r²SCAN predicts that the complex formed by a S substitutional and an interstitial Cl atom in c-Si (spin magnetic moments of 0 and 1 μB in charge states +1 and 0, respectively) (remark: it has rearranged away from the named sites; one vibration describes it poorly; from an extrapolated curve; such barriers missed their lab check, and real ones can be far lower) has a classical barrier to electron trapping by the defect in charge state +1, from configuration-coordinate curves of 0.03 eV and an electron capture barrier from Marcus theory (initial charge state +1) of 0.03 eV.